crystal  system  theory  remark  result
layered Ruddlesden-Popper perovskite Sr3Hf2O7  (001) film at 0% biaxial strain, space group Cmc21  PBEsol  not checked against measurements  strain energy E_strain relative to the zero-stress cell 0.0 meV per formula unit; mean in-plane stress (positive for tension) 0.0 GPa
rutile-phase TiO2  (001) film at +0.5% biaxial strain, space group P42/mnm  LDA  not checked against measurements  strain energy E_strain relative to the zero-stress cell 2.0 meV per formula unit; mean in-plane stress (positive for tension) 2.0 GPa
rutile TiO2 with 2 Ti replaced by Sc and 1 oxygen vacancy in a supercell of 8 formula units  lowest arrangement found, (001) film at 0% biaxial strain, space group Imm2  LDA  not checked against measurements  strain energy E_strain relative to the zero-stress cell 0.0 meV per formula unit; mean in-plane stress (positive for tension) 0.0 GPa
perovskite BaZrO3  (001) film at +3% biaxial strain, space group Ima2  LDA  not checked against measurements; its symmetry isn't settled  strain energy E_strain relative to the zero-stress cell 131.7 meV per formula unit; mean in-plane stress (positive for tension) 9.4 GPa
rutile TiO2  (110) film clamped to the lattice of RuO2, space group Cmm2  PBEsol  not checked against measurements  strain energy E_strain relative to the zero-stress cell 80.8 meV per formula unit; mean in-plane stress (positive for tension) 2.8 GPa; in-plane strain ε∥ applied via the basal lattice parameter (> 0 for tension) -2.77 %; in-plane strain imposed via lattice parameter c (positive = tensile) 5.25 %
rutile-phase TiO2  (101) film strained 50% of the way to the lattice of IrO2, space group P21/c  r2SCAN+rVV10  not checked against measurements  strain energy E_strain relative to the zero-stress cell 2.3 meV per formula unit; mean in-plane stress (positive for tension) -1.7 GPa; in-plane strain ε∥ applied via the basal lattice parameter (> 0 for tension) -1.20 %; in-plane strain imposed via lattice parameter c (positive = tensile) 3.56 %
layered Ruddlesden-Popper perovskite Ca3Zr2O7  (001) film at 0% biaxial strain, space group Cmc21  LDA  not checked against measurements  strain energy E_strain relative to the zero-stress cell 36.1 meV per formula unit; mean in-plane stress (positive for tension) -0.2 GPa
CaHfO3 with the perovskite structure  (110) film at +2% biaxial strain, space group Pnma  r2SCAN+rVV10  not checked against measurements  strain energy E_strain relative to the zero-stress cell 26.8 meV per formula unit; mean in-plane stress (positive for tension) 3.9 GPa
TiO2 in the rutile structure with Si occupying 1 of the Ti sites in 8 formula units  (110) film clamped to the lattice of MoO2, space group Cm  r2SCAN+rVV10  not checked against measurements; for one orientation of the dopants  strain energy E_strain relative to the zero-stress cell 130.6 meV per formula unit; mean in-plane stress (positive for tension) -6.1 GPa; in-plane strain ε∥ applied via the basal lattice parameter (> 0 for tension) 6.80 %; in-plane strain imposed via lattice parameter c (positive = tensile) -4.81 %
Hf-substituted perovskite SrTiO3 (1 Hf on Ti sites per 4 formula units)  (001) film clamped to the lattice of SrVO3, space group P4  r2SCAN+rVV10  not checked against measurements; for one orientation of the dopants  strain energy E_strain relative to the zero-stress cell 92.7 meV per formula unit; mean in-plane stress (positive for tension) -9.3 GPa; in-plane biaxial strain (tensile positive) -3.23 %
rutile TiO2 with 2 Ti replaced by Al and 1 oxygen vacancy in a supercell of 8 formula units  lowest arrangement found, (001) film at 0% biaxial strain, space group Cm  LDA  not checked against measurements  strain energy E_strain relative to the zero-stress cell 0.0 meV per formula unit; mean in-plane stress (positive for tension) 0.0 GPa
CaTiO3 with the perovskite structure  (001) film clamped to the lattice of SrMoO3, space group Pmn21  r2SCAN+rVV10  not checked against measurements  strain energy E_strain relative to the zero-stress cell 140.8 meV per formula unit; mean in-plane stress (positive for tension) 8.5 GPa; in-plane biaxial strain (tensile positive) 4.00 %
rutile TiO2 with 1 Ti replaced by Mg and 1 oxygen vacancy in a supercell of 8 formula units  lowest arrangement found, (110) film clamped to the lattice of IrO2, space group P1  LDA  not checked against measurements; for one orientation of the dopants  strain energy E_strain relative to the zero-stress cell 102.4 meV per formula unit; mean in-plane stress (positive for tension) 4.2 GPa; in-plane strain ε∥ applied via the basal lattice parameter (> 0 for tension) -2.74 %; in-plane strain imposed via lattice parameter c (positive = tensile) 6.35 %
rutile TiO2 with 1 Ti replaced by Mg and 1 oxygen vacancy in a supercell of 8 formula units  lowest arrangement found, (001) film at 0% biaxial strain, space group Cm  LDA  not checked against measurements  strain energy E_strain relative to the zero-stress cell 0.0 meV per formula unit; mean in-plane stress (positive for tension) 0.0 GPa
Zr-substituted perovskite SrTiO3 (1 Zr on Ti sites per 4 formula units)  (001) film at +2% biaxial strain, space group P1  r2SCAN+rVV10  not checked against measurements; for one orientation of the dopants  strain energy E_strain relative to the zero-stress cell 48.8 meV per formula unit; mean in-plane stress (positive for tension) 4.6 GPa
rutile TiO2  (111) film clamped to the lattice of RhO2, space group C2/m  r2SCAN+rVV10  not checked against measurements; its symmetry isn't settled  strain energy E_strain relative to the zero-stress cell 25.4 meV per formula unit; mean in-plane stress (positive for tension) -4.6 GPa; in-plane strain ε∥ applied via the basal lattice parameter (> 0 for tension) -2.44 %; in-plane strain imposed via lattice parameter c (positive = tensile) 4.56 %
TiO2 in the anatase structure  (001) film strained 50% of the way to the lattice of SrVO3, space group I41/amd  PBEsol  not checked against measurements  strain energy E_strain relative to the zero-stress cell 1.7 meV per formula unit; mean in-plane stress (positive for tension) 1.5 GPa; in-plane biaxial strain (tensile positive) 0.54 %
rutile-type TiO2 with 1 substitutional Al on the Ti sublattice and 1 interstitial H per 8-formula-unit cell  lowest arrangement found, (110) film at +2% biaxial strain, space group P1  r2SCAN+rVV10  not checked against measurements  strain energy E_strain relative to the zero-stress cell 34.8 meV per formula unit; mean in-plane stress (positive for tension) 8.2 GPa
rutile-type TiO2 with 1 substitutional Al on the Ti sublattice and 1 interstitial H per 8-formula-unit cell  lowest arrangement found, (101) film clamped to the lattice of RuO2, space group P1  PBEsol  not checked against measurements; for one orientation of the dopants  strain energy E_strain relative to the zero-stress cell 13.6 meV per formula unit; mean in-plane stress (positive for tension) -4.4 GPa; in-plane strain ε∥ applied via the basal lattice parameter (> 0 for tension) -2.63 %; in-plane strain imposed via lattice parameter c (positive = tensile) 5.41 %
rutile TiO2 with 2 Ti replaced by Al and 1 oxygen vacancy in a supercell of 16 formula units  lowest arrangement found, (110) film strained 50% of the way to the lattice of SnO2, space group Cm  LDA  not checked against measurements; the rutile cell can't hold a distortion that may lower it; for one orientation of the dopants  strain energy E_strain relative to the zero-stress cell 107.4 meV per formula unit; mean in-plane stress (positive for tension) 13.6 GPa; in-plane strain ε∥ applied via the basal lattice parameter (> 0 for tension) 2.08 %; in-plane strain imposed via lattice parameter c (positive = tensile) 4.80 %
perovskite SrSnO3  (110) film at +2% biaxial strain, space group Pnma  LDA  not checked against measurements  strain energy E_strain relative to the zero-stress cell 36.9 meV per formula unit; mean in-plane stress (positive for tension) 4.7 GPa
rutile TiO2 with 2 Ti replaced by Al and 1 oxygen vacancy in a supercell of 8 formula units  lowest arrangement found, (101) film clamped to the lattice of RuO2, space group P1  PBEsol  not checked against measurements  strain energy E_strain relative to the zero-stress cell 4.8 meV per formula unit; mean in-plane stress (positive for tension) -2.1 GPa; in-plane strain ε∥ applied via the basal lattice parameter (> 0 for tension) -1.80 %; in-plane strain imposed via lattice parameter c (positive = tensile) 4.96 %
rutile TiO2 with 2 Ti replaced by Al and 1 oxygen vacancy in a supercell of 16 formula units  lowest arrangement found, (101) film clamped to the lattice of IrO2, space group P1  PBEsol  not checked against measurements; the rutile cell can't hold a distortion that may lower it; functionals give different space groups; for one orientation of the dopants  strain energy E_strain relative to the zero-stress cell 7.6 meV per formula unit; mean in-plane stress (positive for tension) -2.3 GPa; in-plane strain ε∥ applied via the basal lattice parameter (> 0 for tension) -2.35 %; in-plane strain imposed via lattice parameter c (positive = tensile) 7.56 %
layered Ruddlesden-Popper perovskite Ba2HfO4  (001) film at -2% biaxial strain, space group I4/mmm  PBEsol  not checked against measurements  strain energy E_strain relative to the zero-stress cell 80.8 meV per formula unit; mean in-plane stress (positive for tension) -5.9 GPa